crystal	space group	case	functional	remark	titanium-47 axial hyperfine parameter b, defined by A∥ = a + 2b [MHz]
rutile (TiO2)	-	O-site F, charge 0, spin 1/2, about Cs symmetry, nucleus: Ti with 5 O at 1.98 to 2.04 Å and 1 F at 2.08 Å, with the most spin	r²SCAN on HSE06 geometries	hardly checked against measurements for such a metal; the orbital term is left out, and may be large; in a test radical the isotropic part was over 25% off the all-electron value	9.56
ordered Hf0.5Zr0.5O2	Pc	Hf-site Ti, polar orthorhombic phase, Hf and Zr in alternate (001) planes, charge -2, spin 1, about C1 symmetry, nucleus: Ti with 7 O at 2.15 to 2.41 Å, part of the defect and with the most spin	r²SCAN on HSE06 geometries	transition-metal guests' couplings missed their lab check; the orbital term is left out, and may be large; in a test radical the isotropic part was over 25% off the all-electron value	-1.68
beta-Si3N4	P63/m	Ti on Si's site next to a vacancy of N, charge -3, spin 1, on the N site with 3 Si at a mean 1.74 Å, about Cs symmetry, nucleus: Ti with 3 N at 2.02 to 2.11 Å and 2 Si at 2.48 Å, part of the defect and with the most spin	r²SCAN on HSE06 geometries	transition-metal guests' couplings missed their lab check; the ground state is unsure; the orbital term is left out, and may be large; in a test radical the isotropic part was over 25% off the all-electron value	-4.46
4H-SiC	P63mc	interstitial Ti, 4H polytype, charge +3, spin 1/2, about Cs symmetry, nucleus: Ti with 6 C at 1.96 to 2.42 Å and 6 Si at 2.23 to 2.54 Å, part of the defect and with the most spin	DD-PBE0 on HSE06 geometries	transition-metal guests' couplings missed their lab check; the orbital term is left out, and may be large	9.39
bixbyite In2O3	-	complex of a native O interstitial and In-site Ti, charge 0, spin 1/2, on the In site with 6 O at a mean 2.19 Å, about C1 symmetry, nucleus: Ti with 7 O at 1.85 to 2.23 Å, part of the defect, 1.85 Å from the atom with the most spin	r²SCAN on HSE06 geometries	transition-metal guests' couplings missed their lab check; this charge is never the stable one; the orbital term is left out, and may be large; in a test radical the isotropic part was over 25% off the all-electron value	-0.08
GaN	-	interstitial Ti, charge +2, spin 1, about C3v symmetry, nucleus: Ti with 6 N at 2.12 to 2.34 Å and 6 Ga at 2.34 to 2.65 Å, part of the defect and with the most spin	HSE06	transition-metal guests' couplings missed their lab check; the orbital term is left out, and may be large	3.99